Computed values

Q: What does r²SCAN+rVV10 give for the reaction Ge-Ge + NH3 → Ge-NH2 + H-Ge of one molecule with one Ge-Ge bond in amorphous-phase GeSe (at one 2.5 Å bond picked for a low transition state and for a low product, with the attacked Ge bonded to 3 Se and 1 Ge, and the leaving Ge to 4 Ge at angles of 82°, 107° and 112° to the bond, with the molecule beside it, before it reacts) (remark: a learned potential made the glass)?
A: The distance from the attacked Ge to the leaving Ge is 2.53 Å, the distance from the attacked Ge to the molecule's N is 2.19 Å, the distance from the molecule's N to the transferred H is 1.02 Å and the distance from the leaving Ge to the transferred H is 3.42 Å.